DFT results

Y3Zn2In (space group P4/mmm, tetragonal) / r2SCAN / quadrupole coupling size (In) 174 MHz / highest NQR line (In) 29.0 MHz
MnZrTiSe4 (space group Cm, monoclinic) / r2SCAN / quadrupole coupling size (Zr) 14.7 MHz / highest NQR line (Zr) 4.40 MHz / field gradient Vzz (Ti) -3.19 ×10²¹ V/m² / field gradient's asymmetry (Ti) 0.54 / quadrupole coupling size (Ti) 19.1 MHz / highest NQR line (Ti) 3.96 MHz
Sc2MgRh4In (space group R-3m, rhombohedral) / r2SCAN / quadrupole coupling size (Mg) 0.211 MHz / highest NQR line (Mg) 0.063 MHz / field gradient Vzz (In) 0.61 ×10²¹ V/m² / field gradient's asymmetry (In) 0.00 / quadrupole coupling size (In) 11.3 MHz / highest NQR line (In) 1.89 MHz
Sr2Ag4InGe3 (space group P-4m2, tetragonal) / r2SCAN / quadrupole coupling size (In) 172 MHz / highest NQR line (In) 28.7 MHz
VNiAs (space group Pnma, orthorhombic) / r2SCAN / quadrupole coupling size (Ni) 5.52 MHz / highest NQR line (Ni) 2.90 MHz / field gradient Vzz (As) 3.90 ×10²¹ V/m² / field gradient's asymmetry (As) 0.82 / quadrupole coupling size (As) 29.4 MHz / highest NQR line (As) 16.2 MHz
Sr2MnPdO6 (space group R-3, rhombohedral) / r2SCAN+U / quadrupole coupling size (Mn) 1.34 MHz / highest NQR line (Mn) 0.401 MHz / field gradient Vzz (O) 15.8 ×10²¹ V/m² / field gradient's asymmetry (O) 0.14 / quadrupole coupling size (O) 9.79 MHz / highest NQR line (O) 2.93 MHz
NaMoSi2O6 (space group C2/c) / r2SCAN+U / quadrupole coupling size (Mo) 7.71 MHz / highest NQR line (Mo) 2.31 MHz / field gradient Vzz (Si) -4.63 ×10²¹ V/m² / field gradient's asymmetry (Si) 0.75
CaLa2SnN (space group P4/mmm, tetragonal) / r2SCAN+rVV10 / quadrupole coupling size (La) 135 MHz / highest NQR line (La) 28.9 MHz / field gradient Vzz (Sn) -3.63 ×10²¹ V/m² / field gradient's asymmetry (Sn) 0.00 / field gradient Vzz (N) 2.47 ×10²¹ V/m² / field gradient's asymmetry (N) 0.00
C12H8BrFO (space group Cc, monoclinic) / r2SCAN+rVV10 / quadrupole coupling size (Br) 547 MHz / highest NQR line (Br) 274 MHz / field gradient Vzz (F) 27.6 ×10²¹ V/m² / field gradient's asymmetry (F) 0.16
MgBr2·6H2O (space group C2/m, monoclinic) / r2SCAN+rVV10 / quadrupole coupling size (Br) 34.2 MHz / highest NQR line (Br) 17.2 MHz
Hf3ZrCo (space group Cmmm, orthorhombic) / r2SCAN / quadrupole coupling size (Co) 42.3 MHz / highest NQR line (Co) 9.02 MHz
Ca8InAl2 (space group Immm, orthorhombic) / r2SCAN / quadrupole coupling size (Al) 3.60 MHz / highest NQR line (Al) 0.955 MHz